DFT results

## VNb2Ta3C6 (C2/m)
PET-OMat-S (machine-learned potential) results
remark: without LO-TO splitting
highest Γ-point phonon frequency: 689 cm-1

## SnAuBa (Imm2)
PET-OMat-S (machine-learned potential) results
remark: without LO-TO splitting
highest Γ-point phonon frequency: 128 cm-1

## Cu2Au4Sr3 (C2/m)
PET-OMat-S (machine-learned potential) results
remark: without LO-TO splitting
highest Γ-point phonon frequency: 172 cm-1

## Au5Y3 (P-62m)
DFT (PBEsol) results
remark: without LO-TO splitting
highest Γ-point phonon frequency: 166 cm-1

## Pt2AuSn4 (R-3m)
PET-OMat-S (machine-learned potential) results
remark: without LO-TO splitting
highest Γ-point phonon frequency: 157 cm-1

## TaHf2Si2 (P4/mbm)
PET-OMat-S (machine-learned potential) results
remark: without LO-TO splitting
highest Γ-point phonon frequency: 444 cm-1

## Co2Pt2Ni7 (C2/m)
PET-OMat-S (machine-learned potential) results
remark: without LO-TO splitting
highest Γ-point phonon frequency: 267 cm-1

## MgPtIn (F-43m)
DFT (PBEsol) results
remark: without LO-TO splitting
highest Γ-point phonon frequency: 234 cm-1

## RhCr (Cmmm)
DFT (PBEsol) results
remark: without LO-TO splitting
highest Γ-point phonon frequency: 323 cm-1

## Rh3IrMg4 (R-3m)
SevenNet-l3i5 (machine-learned potential) results
remark: without LO-TO splitting
highest Γ-point phonon frequency: 307 cm-1

## Pt2VSSe5 (Cm)
rVV10 results
remark: without LO-TO splitting
highest Γ-point phonon frequency: 387 cm-1

## ordered Rb0.5K0.5PtO2 (Amm2)
DFT (PBEsol) results
remark: without LO-TO splitting
highest Γ-point phonon frequency: 630 cm-1

## CaPdAuAg (I-4m2)
PET-OMat-S (machine-learned potential) results
remark: without LO-TO splitting
highest Γ-point phonon frequency: 217 cm-1

## Pd2La2Ge (P4/mbm)
MACE-MPA-0 (machine-learned potential) results
remark: without LO-TO splitting
highest Γ-point phonon frequency: 156 cm-1

## Ga2Al3O8 (C2/m)
MACE-MPA-0 (machine-learned potential) results
remark: without LO-TO splitting
highest Γ-point phonon frequency: 705 cm-1

## Ni3Co2 (I4/mmm)
EAM (force field) results
remark: without LO-TO splitting
highest Γ-point phonon frequency: 309 cm-1

## Cu6NiPt5 (Immm)
EAM (force field) results
remark: without LO-TO splitting
highest Γ-point phonon frequency: 251 cm-1

## Al5Co4Fe (P4/mmm)
DFT (PBEsol) results
remark: without LO-TO splitting
highest Γ-point phonon frequency: 421 cm-1

## AuPt2Fe (P4/mmm)
PET-OMat-S (machine-learned potential) results
remark: without LO-TO splitting
highest Γ-point phonon frequency: 244 cm-1

## Fe5As (Cmmm)
r2SCAN meta-GGA results
remark: doubtful: it relaxed to a cell whose proportions differ from the given one's by over 8%; without LO-TO splitting
highest Γ-point phonon frequency: 290 cm-1

## SnMgP (R-3m)
PET-MAD-S 1.6 (machine-learned potential) results
remark: without LO-TO splitting
highest Γ-point phonon frequency: 361 cm-1

## Au3RhHf2 (P4mm)
DFT (PBEsol) results
remark: without LO-TO splitting
highest Γ-point phonon frequency: 171 cm-1

## PdPt3 (P63/mmc)
DFT (PBEsol) results
remark: without LO-TO splitting
highest Γ-point phonon frequency: 213 cm-1

## HgAuS (C2/m)
PET-OMAD-S+D3(BJ) (machine-learned potential) results
remark: doubtful: it relaxed to a cell whose proportions differ from the given one's by over 8%; without LO-TO splitting
highest Γ-point phonon frequency: 355 cm-1